According to transition-state theory on HSE06-D3(BJ)//r2SCAN+rVV10, the reaction [C4H9S]* + Hf(NMe2)4 → NMe2* + [C4H9S]Hf(NMe2)3 (Hf(NMe2)4 = tetrakis(dimethylamido)hafnium) at a full inhibitor layer of butanethiol (bound by BuSH → C4H9S* + H*; 0.7 per nm²) on dehydrated amorphous SiO2 with 1.4 free OH groups per nm² and strained, exposed Si atoms (1.45 nm² cell, gas at 10 Pa) (remark: not checked against measurements; an unconfirmed saddle; one patch of a glass that a learned potential made; the slab has a lower form; with estimated vibrations) has a log10 k_fwd (k_fwd in s⁻¹, adsorbed reactant) at 250 °C of -3.4.
At the transition-state theory on optB88-vdW//r2SCAN+rVV10 level, the reaction RuO4 → RuO4* (between the inhibitors) at a full inhibitor layer of benzotriazole (bound by benzotriazole → C6H4N3* + ½ H2; 5.0 per nm²) on bare TiN(100) slab (1.78 nm² cell, gas at 10 Pa) (remark: not checked against measurements; from a constrained structure, not a true saddle; the adsorbed precursor is ionized, so this holds only at about one per cell; the top may be a constrained point on the way into the layer; with estimated vibrations) shows a log10 k_fwd (k_fwd in s⁻¹, adsorbed reactant) at 250 °C of -19.1.
According to transition-state theory on HSE06-D3(BJ)//r2SCAN+rVV10, the reaction N-H* + GeH4 → N-GeH3* + H2 on amorphous Si2N2O substrate exposing 1.7 NH2, 3.4 OH and 3.4 NH sites per square nanometer (1.18 nm² cell, gas at 10 Pa) (remark: r2SCAN+rVV10 missed its lab check on sticking probabilities; its edge-sharing tetrahedra may be unusually reactive; one patch of a glass that a learned potential made; the slab has a lower form; with estimated vibrations) has a log10 k_fwd (k_fwd in s⁻¹, adsorbed reactant) at 250 °C of -6.2.
At the transition-state theory on optB88-vdW//r2SCAN+rVV10 level, the reaction [C4H8O]* + Ru(chd)(CO)3 → [C4H8O]Ru(chd)(CO)2* + CO (Ru(chd)(CO)3 = tricarbonyl(1,3-cyclohexadiene)ruthenium) at a full inhibitor layer of butanal (bound by butanal → C4H8O*; 0.9 per nm²) on amorphous Si3N4 surface with 4.3 NH2 nm⁻² and 4.3 NH nm⁻² (1.16 nm² cell, gas at 10 Pa) (remark: not checked against measurements; a structure isn't fully relaxed; from a constrained structure, not a true saddle; its edge-sharing tetrahedra may be unusually reactive; one patch of a glass that a learned potential made; the slab has a lower form; with estimated vibrations) shows a log10 k_fwd (k_fwd in s⁻¹, adsorbed reactant) at 250 °C of -24.4.
According to transition-state theory on HSE06-D3(BJ)//r2SCAN+rVV10, the reaction MoO2Br2 → MoO2Br* + Br* on a-HfO2 with a surface OH coverage of 6.7 per nm² (1.19 nm² cell, gas at 10 Pa) (remark: r2SCAN+rVV10 missed its lab check on sticking probabilities; a lower path may exist; one patch of a glass that a learned potential made; other bonds change too; the saddle may be that of another motion; with estimated vibrations) has a log10 k_fwd (k_fwd in s⁻¹, adsorbed reactant) at 250 °C of 9.1.
According to transition-state theory on rev-vdW-DF2//r2SCAN+rVV10, the reaction HfCp(NMe2)3 → Hf(C5H5)(NMe2)2* + NMe2* (HfCp(NMe2)3 = (cyclopentadienyl)tris(dimethylamido)hafnium) at a full inhibitor layer of ethanol (bound by EtOH → C2H5O* + ½ H2; 5.7 per nm²), less one molecule per cell, on bare Ru(0001) (1.57 nm² cell, gas at 10 Pa) (remark: not checked against measurements; an unconfirmed saddle; the inhibitors move aside, over an unknown barrier; with estimated vibrations) has a log10 k_fwd (k_fwd in s⁻¹, adsorbed reactant) at 250 °C of -5.9.
At the transition-state theory on rev-vdW-DF2//r2SCAN+rVV10 level, the reaction O-H* + HfCl4 → O-HfCl3* + HCl at a full inhibitor layer of ethanol (bound by EtOH + OH* → C2H5O* + H2O; 5.6 per nm²), less one molecule per cell, on Cu2O(100) with bridging OH at an areal density of 5.6/nm², standing in for copper's native oxide (1.43 nm² cell, gas at 10 Pa) (remark: not checked against measurements; with estimated vibrations) shows a log10 k_fwd (k_fwd in s⁻¹, adsorbed reactant) at 250 °C of 5.4.
At the transition-state theory on HSE06-D3(BJ)//r2SCAN+rVV10 level, the reaction O-[C4H12NSi]* + MoF6 → O-MoF5* + [C4H12NSi]F at a full inhibitor layer of bis(dimethylamino)dimethylsilane (bound by SiMe2(NMe2)2 + H* → SiC4H12N* + C2H7N; 1.8 per nm²), less one molecule per cell, on amorphous Al2O3 with 7.2 OH per nm² (1.11 nm² cell, gas at 10 Pa) (remark: not checked against measurements; from a constrained structure, not a true saddle; one patch of a glass that a learned potential made; the slab has a lower form; with estimated vibrations) shows a log10 k_fwd (k_fwd in s⁻¹, adsorbed reactant) at 400 °C of 4.7.